rhombohedral Pu3BiK3S8 (R-3m) by r²SCAN+rVV10 => size of the spin moment per plutonium atom with spin-orbit interaction included 4.32 μ_B, total spin magnetic moment with spin-orbit coupling 13.54 μB per formula unit
tetragonal Th3Mn2N6 (I4/mmm) by DFT-r2SCAN => size of the spin moment per manganese atom with spin-orbit interaction included 2.66 μ_B
monoclinic W4Zn3CuO16 (P2) by DFT-r2SCAN => size of the spin moment per copper atom with spin-orbit interaction included 0.71 μ_B, total spin magnetic moment with spin-orbit coupling 1.00 μB per formula unit
tetragonal Pu4PaO10 (I4/m) by DFT-r2SCAN => size of the spin moment per plutonium atom with spin-orbit interaction included 3.67 μ_B, total spin magnetic moment with spin-orbit coupling 16.37 μB per formula unit
Hf5VN6 (C2/m) by DFT-r2SCAN => size of the spin moment per vanadium atom with spin-orbit interaction included 1.77 μ_B
Cs2InNpBr6 (Pmmn) by r²SCAN+U => size of the spin moment per neptunium atom with spin-orbit interaction included 3.63 μ_B, total spin magnetic moment with spin-orbit coupling 3.88 μB per formula unit
monoclinic TaUCe2N4 (P2/m) by DFT-r2SCAN => size of the spin moment per uranium atom with spin-orbit interaction included 0.69 μ_B, total spin magnetic moment with spin-orbit coupling 0.59 μB per formula unit
orthorhombic PtPd3 (Cmmm) by DFT-r2SCAN => size of the spin moment per palladium atom with spin-orbit interaction included 0.33 μ_B, size of the spin moment per platinum atom with spin-orbit interaction included 0.32 μ_B, total spin magnetic moment with spin-orbit coupling 1.26 μB per formula unit
monoclinic CuPb2O2BrCl (Cm) by r²SCAN+rVV10 => size of the spin moment per copper atom with spin-orbit interaction included 0.59 μ_B
monoclinic UNiLiS3 (P2_1/m) by DFT-r2SCAN => size of the spin moment per nickel atom with spin-orbit interaction included 0.76 μ_B, size of the spin moment per uranium atom with spin-orbit interaction included 1.74 μ_B, size of the spin moment per sulfur atom with spin-orbit interaction included 0.09 μ_B, total spin magnetic moment with spin-orbit coupling 0.90 μB per formula unit
Rb3Ba2NpSe6 (C2/m) by r²SCAN+rVV10 => size of the spin moment per neptunium atom with spin-orbit interaction included 2.43 μ_B
monoclinic Pt5Mn (C2/m) by DFT-r2SCAN => size of the spin moment per manganese atom with spin-orbit interaction included 4.06 μ_B